Calculated properties

α-Al2O3, magnesium-yttrium pair (Mg_Al–Y_Al), charge +2, spin 3/2, about C1 symmetry, nucleus: O with 3 Al at 1.90 to 1.95 Å, 1 O at 2.18 Å and 1 Mg at 2.41 Å, 2.79 Å from the atom with the most spin by PBEsol on HSE06 geometries => isotropic ¹⁷O hyperfine coupling a -11.3 MHz, axial ¹⁷O hyperfine coupling b (A∥ = a + 2b) -25.8 MHz, quadrupole coupling eQVzz/h of ¹⁷O -6.83 MHz, net spin on the atom (in its Voronoi cell) 0.501 electrons
m-HfO2, carbon-zirconium pair (C_O–Zr_Hf), charge +1, spin 1/2, on the O site with 3 Hf at a mean 2.08 Å, about C1 symmetry, nucleus: O with 3 Hf at 2.04 to 2.10 Å, 2.75 Å from the atom with the most spin by r²SCAN on HSE06 geometries (remark: in a test radical the isotropic part was over 25% off the all-electron value) => isotropic ¹⁷O hyperfine coupling a -12.6 MHz, axial ¹⁷O hyperfine coupling b (A∥ = a + 2b) -4.72 MHz
monoclinic ZrO2 (P21/c), Os on Zr's site, charge +1, spin 3/2, about C1 symmetry, nucleus: O with 1 Os at 2.04 Å and 3 Zr at 2.23 to 2.52 Å, 2.04 Å from the atom with the most spin by HSE06 => isotropic ¹⁷O hyperfine coupling a -3.09 MHz, axial ¹⁷O hyperfine coupling b (A∥ = a + 2b) 3.40 MHz, quadrupole coupling eQVzz/h of ¹⁷O -3.76 MHz, field-gradient asymmetry η 0.28, net spin on the atom (in its Voronoi cell) 0.114 electrons, net s spin on the atom (in its PAW sphere) 0.001 electrons
monoclinic Ga2O3, hafnium-magnesium pair (Hf_Ga–Mg_Ga), charge +1, spin 1/2, on the Ga site with 6 O at a mean 2.00 Å and the Ga site with 6 O at a mean 2.00 Å, about C1 symmetry, nucleus: O with 3 Ga at 1.84 to 1.96 Å, 3.03 Å from the atom with the most spin by PBEsol on HSE06 geometries => isotropic ¹⁷O hyperfine coupling a -4.59 MHz, axial ¹⁷O hyperfine coupling b (A∥ = a + 2b) -9.01 MHz, quadrupole coupling eQVzz/h of ¹⁷O 4.00 MHz, net spin on the atom (in its Voronoi cell) 0.057 electrons